Simulation summary

L12 NbRu3 (Pm-3m), Ag substituting for Nb, 1 in 8 / PBEsol+DMFT / maximum dynamically screened moment of a d shell in the paramagnetic state 0.172 μ_B / max. d-shell μ_inst 1.706 μ_B
Mo4W4Ta (I4/mmm) / HSE / calculated bandgap 0.00 eV
Pd8Rh (I4/mmm) / HSE (remark: doubtful: it includes the strain energy of another functional's geometry) / ΔEf 0.04 eV per atom
PtNi2F8 (C2/m) / PET-OMat-S (machine-learned potential) (remark: not the ground state) / cell volume per atom 12.3 Å^3/atom